Calculated properties

GaAs0.3125Sb0.6875/AlAs0.625Sb0.375 on InP(001)
functional: HSE06 + SOC
CBM of AlAs<sub>0.625</sub>Sb<sub>0.375</sub> relative to GaAs<sub>0.3125</sub>Sb<sub>0.6875</sub>: 0.169 eV
VBM of GaAs<sub>0.3125</sub>Sb<sub>0.6875</sub> relative to AlAs<sub>0.625</sub>Sb<sub>0.375</sub>: 0.702 eV
calculated energy gap of GaAs<sub>0.3125</sub>Sb<sub>0.6875</sub>: 0.652 eV
calculated energy gap of AlAs<sub>0.625</sub>Sb<sub>0.375</sub>: 1.52 eV

rhombohedral RbNdSe<sub>2</sub> (10-14)/cubic AlP (110) stack
functional: r2SCAN+rVV10
work of separation W<sub>sep</sub>: 0.439 J/m²
minimum interfacial distance: 2.49 Å
interface dipole potential: -1.11 eV

Ru in Cu at 750 K
functional: r2SCAN
free energy of grain boundary segregation: -0.178 eV
grain boundary segregation energy for the lowest-energy site: -0.251 eV
volume change per solute atom: 3.06 Å^3

tetragonal CuGaSe<sub>2</sub> (101) covered by cubic Na<sub>2</sub>O (111), coincidence cell 2
functional: r2SCAN+rVV10 with HSE06 band edges
VBM of Na<sub>2</sub>O relative to CuGaSe<sub>2</sub>: -0.359 eV
CBM of Na<sub>2</sub>O relative to CuGaSe<sub>2</sub>: 1.87 eV

cubic BeS (100)/tetragonal SnO<sub>2</sub> (100) stack, coincidence cell 2
functional: r2SCAN+rVV10
work of separation W<sub>sep</sub>: 2.06 J/m²
minimum interfacial distance: 1.58 Å
interface dipole potential: 1.74 eV

tetragonal HfSiO<sub>4</sub> (101)/trigonal ZrSe<sub>2</sub> (0001) stack, coincidence cell 2
functional: r2SCAN+rVV10
work of separation W<sub>sep</sub>: 0.504 J/m²
minimum interfacial distance: 2.86 Å
interface dipole potential: 0.418 eV

monoclinic Ni<sub>3</sub>Sn<sub>4</sub> (100)/orthorhombic Nb<sub>2</sub>B<sub>3</sub> (010) stack
functional: r2SCAN+rVV10
work of separation W<sub>sep</sub>: 3.92 J/m²
minimum interfacial distance: 2.13 Å
contact potential difference Φ(Ni<sub>3</sub>Sn<sub>4</sub>) − Φ(Nb<sub>2</sub>B<sub>3</sub>): 0.151 eV

cubic CaS (100) covered by hexagonal Re (0001), coincidence cell 2
functional: r2SCAN+rVV10 with HSE06 band edges
remark: this method failed a lab check: a barrier's change between two metals on one substrate
Φ<sub>Bn</sub>: 0.524 eV
Φ<sub>Bp</sub>: 2.87 eV

Fm-3m CoSi2(111) on Fm-3m Mg2Si(111)
functional: r2SCAN+rVV10 with HSE06 band edges
remark: this method failed a lab check: a barrier's change between two metals on one substrate
Φ<sub>Bn</sub>: -0.0161 eV
Φ<sub>Bp</sub>: 0.554 eV

P-3m1 CaMg2Bi2(0001) on I41/a BaWO4(001)
functional: r2SCAN+rVV10 with HSE06 band edges
VBM of CaMg<sub>2</sub>Bi<sub>2</sub> relative to BaWO<sub>4</sub>: 5.63 eV
CBM of CaMg<sub>2</sub>Bi<sub>2</sub> relative to BaWO<sub>4</sub>: -0.0177 eV

AlCr on amorphous Al2O3
functional: r2SCAN
remark: a learned potential made the glass
workfunction of the detached gate metal: 4.22 eV
W<sub>sep</sub> (unrelaxed): 1.51 J/m²

Ir (111)–ZnTiO<sub>3</sub> (10−14) (ilmenite type) interface
functional: r2SCAN+rVV10
remark: this method failed a lab check: a work of adhesion's change between two substrates
work of separation W<sub>sep</sub>: 1.48 J/m²
work of adhesion (lesser of the work of separation and twice the metal surface energy): 1.48 J/m²
contact angle: 119 degrees